First-principles data

crystal	space group	method	formation energy from the elements [eV per atom]
BaLaNi2C4	Amm2	r²SCAN	-0.23
lutetium oxyiodide	P4/nmm	rev-vdW-DF2	-2.74
GeLaNi	Pnma	r²SCAN	-0.70
AuPdTe₂	P4/mmm	r2SCAN+rVV10	-0.04
RaThN2	R-3m	r²SCAN	-1.25
F₂S₂Zn₃	C2/c	r2SCAN+rVV10	-1.64
Ni₂SnTe₂	P6₃/mmc	r²SCAN	-0.26
dihafnium selenide	P6₃/mmc	r2SCAN+rVV10	-0.96
Ce4H(NH2)3N4	Cm	r2SCAN+rVV10	-0.97
SmCu4Al8	I4/mmm	r²SCAN	-0.35
AuCu₄U	F-43m	r²SCAN	-0.14
L21 Cu₂InLa	-	PBE	-0.28